DFT results

Task: estimate the r²SCAN result for Zn2GaPN4 in I-4.
Answer: shear modulus G 110 GPa and Young's modulus of elasticity 279 GPa

Task: estimate the strained cells' levels (r2SCAN, without spin-orbit coupling) result for LiAlSi in F-43m.
Answer: conduction-band deformation potential 2.8 eV

Q: What does r²SCAN give for a (201) slab of MgF2 in Pa-3?
A: The E_surf is 0.85 J/m².

Task: estimate the Boltzmann equation in PBEsol result for Ag2CdSnTe3Se in Cm (temperature: 300) (remark: without scattering by electrons).
Answer: directionally averaged lattice thermal conductivity κl at 300 K from the phonon BTE with PBEsol force constants 1.30 W/m·K, smallest principal value of the PBEsol BTE lattice thermal conductivity tensor at 300 K 1.23 W/m·K and lattice thermal conductivity anisotropy κ_max/κ_min at 300 K (PBEsol, BTE) 1.09

Q: What does r²SCAN give for Sc3Se3S in I4132?
A: The polarization-dependent reflectance difference (633 nm) is 0 points, the average interband ε2 from 800 to 2500 nm is 3.6, the ⟨σ_abs⟩/V over the 700–1350 nm band for a small sphere in H₂O is 12.1 μm² per μm³ and the ⟨σ_abs⟩/V over the 400–700 nm band for a small sphere in H₂O is 8.8 μm² per μm³.

Task: estimate the r2SCAN+U, at 300 K with vibrations result for Ni2IO6 in Pnnm.
Answer: finite-temperature volume V at 300 K (r²SCAN+U, vibrations included) 11.01 Å^3/atom

Task: estimate the r2SCAN+rVV10 result for a (211) slab of Ag2CuSbTe4 in I-42m.
Answer: E_surf 0.35 J/m²

Q: What does r²SCAN give for Ta3GaN in Pm-3m?
A: The mean atomic volume is 15.0 Å^3/atom.

Task: estimate the r2SCAN+rVV10, with HSE06's ε∞ result for CrTaO4 in I41md.
Answer: highest Γ-point phonon frequency including LO–TO splitting 862 cm⁻¹

Task: estimate the r²SCAN result for Ba3SbBO3 in P63/mmc.
Answer: mean atomic volume 24.8 Å^3/atom

Task: estimate the r²SCAN result for CuNiF6 in R-3.
Answer: maximum atomic magnetic moment μ_max 1.05 μB and μ_0M_s 0.13 T

Q: What does r²SCAN give for K3AuO in Pm-3m?
A: The mass density is 3.85 g/cm³, the formation energy ΔEcp relative to the most competing phases is 12 meV atom⁻¹ and the cohesion energy is 2.59 eV/atom.

Q: What does r2SCAN+rVV10 give for TlCuTiS3 in P21/m?
A: The lattice thermal conductivity along the a axis at 300 K from the Boltzmann transport equation with r2SCAN is 0.82 W/m·K, the BTE-calculated b-direction phonon thermal conductivity κph at 300 K in r2SCAN is 2.36 W/m·K, the lattice thermal conductivity along the c axis at 300 K (BTE, r2SCAN) is 0.91 W/m·K, the phonon MFP at 50% of cumulative κL at 300 K from the Boltzmann transport equation with r2SCAN is 7.2 nm, the isotope-pure κph at T = 300 K, averaged over directions (BTE, r2SCAN) is 1.39 W/m·K and the relative weight of four-phonon processes in the scattering of heat-conducting phonons at 300 K (r2SCAN Boltzmann transport) is 19.0 %.

Task: estimate the r²SCAN result for La2Mn3IrSi4 in P-4m2.
Answer: mass density 6.82 g/cm³, formation energy ΔEcp relative to the most competing phases 8 meV atom⁻¹, cohesion energy 5.09 eV/atom and N(EF) 0.41 per eV per atom

Q: What does r²SCAN give for a (001) slab of Cd2Sn2SbP3 in C2?
A: The E_surf is 0.57 J/m².

Task: estimate the Boltzmann equation in the hybrid HSE06, with Ag's mass set to 6.9 result for AgAlTe2 in I-42d (temperature: 300, grain: 20, mass of: Ag, mass: 6.9).
Answer: average lattice thermal conductivity at 300 K from the Boltzmann transport equation (HSE06, mass of one element changed) 4.93 W/m·K, largest eigenvalue of the κl tensor at 300 K (Peierls–Boltzmann equation, HSE06, mass of one species rescaled) 4.97 W/m·K, smallest eigenvalue of κ_lat (HSE06, phonon BTE, T = 300 K, one element's mass altered) 4.84 W/m·K, κL,max/κL,min at 300 K (HSE06 phonon BTE, mass of one element altered) 1.03, HSE06-BTE mean phonon thermal conductivity κph at 300 K with no isotope disorder and the mass of one element substituted 5.05 W/m·K and average phonon linewidth-to-frequency ratio at 300 K from the HSE06 Boltzmann transport equation with the mass of one element altered 2.79 %

Q: What does r²SCAN give for a (321) slab of Y12Ni6Pb in Im-3?
A: The E_surf is 1.18 J/m².

Q: What does HSE give for YVO4 in I41/amd?
A: The heat of formation is -3.15 eV/atom.

Q: What does r²SCAN give for a (10-1) slab of H-LaBO3 in P21/m?
A: The E_surf is 0.78 J/m².

Task: estimate the r²SCAN result for Ag2SiS3 in P21/c.
Answer: mass density 4.38 g/cm³, formation energy ΔEcp relative to the most competing phases 3 meV atom⁻¹ and cohesion energy 3.68 eV/atom
Measurements on Ag2SiS3 (P21/c) find a density of 4.3988 g/cm³ (monoclinic, calculated from X-ray cell).

Q: What does r²SCAN give for a (101) slab of Be2PbSiAs4 in I-4?
A: The E_surf is 0.79 J/m².

Task: estimate the Boltzmann equation in the hybrid HSE06 result for chalcopyrite MgSiAs2 in I-42d (temperature: 300).
Answer: average κL at 300 K (HSE06, BTE) 19.96 W/m·K, lattice thermal conductivity along the least conductive direction at 300 K (BTE, HSE06) 19.89 W/m·K, max/min LTC anisotropy at 300 K (DFT-HSE06 + BTE) 1.00 and average phonon linewidth as a percentage of frequency at 300 K from a BTE calculation at the HSE06 level 0.53 %

Q: What does G0W0 from r2SCAN give for Li3Sn4Se8 in C2/m?
A: The band narrowing at EF from r2SCAN to G0W0 is -9 %, the occupied quasiparticle bandwidth from one-shot GW on r2SCAN is 9.21 eV and the quasiparticle residue ZF at the Fermi surface in G₀W₀ starting from r2SCAN is 0.705.

Task: estimate the r²SCAN result for a (10-12) slab of Ni2TiSi in P63/mmc (spin-unpolarized).
Answer: electron work function 4.12 eV

Task: estimate the HSE result for wurtzite MgTe in P63mc.
Answer: calculated smallest direct gap 3.30 eV, calculated energy gap including spin-orbit interaction 3.02 eV, mass density 3.73 g/cm³ and formation energy ΔEcp relative to the most competing phases -506 meV atom⁻¹
In experiments on it, the band gap is 3.49 eV (β, wurtzite, direct) and the density is 3.85 g/cm³ (wurtzite).

Task: estimate the r²SCAN result for a (110) slab of V3Se in I-42m.
Answer: electron work function 4.12 eV

Q: What does r²SCAN give for Ge2Te3 in C2?
A: The K0 is 11 GPa.

Q: What does r²SCAN give for Be2Ge2Sb3P in C2?
A: The shear modulus G is 47 GPa and the Young's modulus of elasticity is 113 GPa.

Q: What does r²SCAN give for cubic double perovskite Ba2MgReO6?
A: The heat of formation is -2.71 eV/atom.

Task: estimate the r²SCAN result for Sc4Pd2In5 in Pbam.
Answer: K0 80 GPa

Task: estimate the HSE result for CdSiAsP in Cc.
Answer: calculated Eg 1.79 eV

Task: estimate the r2SCAN, Reuss's bound at 300 K result for YAlO3 in Pnma.
Answer: r2SCAN Reuss-averaged bulk modulus at 300 K 201.0 GPa
Experimentally, it has a bulk modulus of 192 GPa (GdFeO3-type perovskite, isothermal, from high-pressure compression).